Simulation summary

## ordered Al₀.₇₅Ga₀.₂₅Sb [P4̄3m]
PBE+D4 results
mixing energy relative to GaSb and AlSb in the F4̄3m structure: 3.439 meV per atom

## Y2Sc2InN5 [C2/m], (100) surface, 4.8 Å film
r2SCAN results
remark: doubtful: it includes the strain energy of another functional's geometry
surface energy per unit area: 3.2 J m-2

## fluorite-type Al2Cu [Fm-3m], Ge substituting for Al, 12.5% Ge
r2SCAN results
remark: doubtful
electronic density of states near the Fermi level (within about 0.4 eV): 0.281 states/eV per atom

## Li₂BaMgP₂O₈ [P3̄], point defect Ge_P, 1 in 6
PBEsol results
cell parameter a: 5.078 angstrom
length of lattice vector c: 7.090 angstrom
average nearest-neighbor distance at the 4-coordinate dopant site: 1.758 angstrom
volumetric strain based on volume per atom: 1.898 %

## ordered PbS₀.₇₅Se₀.₂₅ [Cmmm], point defect Al_Pb (next to 5 S and 1 Se), under +1.5% of biaxial strain in the (001) plane ({110} on the underlying cubic axes), 6.25% Al
PBE results
cell parameter a: 8.703 angstrom
length of lattice vector b: 12.31 angstrom
length of lattice vector c: 4.199 angstrom
average nearest-neighbor distance at the 6-coordinate dopant site: 2.646 angstrom
volumetric strain based on volume per atom: -0.955 %

## (100) CrNbO₄ surface [I4̄m2], 5.8 Å film
AM05 results
magnetization M: 0.5 μB/atom

## (100) orthorhombic MgSiN₂ surface, 5.3 Å film
PBE results
surface energy per unit area: 1.7 J m-2

## BaAlSi [P-6m2], (11-20) surface, 4.3 Å film
PBEsol results
remark: doubtful
electronic density of states near the Fermi level (within about 0.2 eV): 1.199 states/eV per atom